r²SCAN+rVV10 run on P42/nmc-phase ZrO2 with 3.12% Mg cation substitution, charge-compensated by vacancies on 1.56% of O sites, plus uncompensated vacancies on another 1.56% of O sites, cell and ions relaxed to zero stress, single Zr31MgO62 SQS cell (remark: not checked against measurements) finished: ε_∞ (mean) = 5.26
PBEsol run on polar orthorhombic (Pca21) Hf0.75Zr0.25O2 with Ca on 6.25% of the cation sites and compensating vacancies on 3.12% of the O sites, stress-free, one quasi-random Hf23Zr7Ca2O62 cell (remark: not checked against measurements) finished: ε_∞ (mean) = 5.08